{"compound": "Al4Se3S", "space_group": "Cm", "method": "HSE06+D3(BJ)", "lowest optical phonon at the zone centre (negative if imaginary) [cm⁻¹]": 68.75}